LAK run on RuNiAu5Al in Pmm2 (remark: doubtful: it includes the strain energy of another functional's geometry) finished: formation energy per atom = 0.18 eV per atom
r²SCAN+D3(BJ)-ATM run on LiLa2TaO6 in P21/c finished: formation energy per atom = -3.43 eV per atom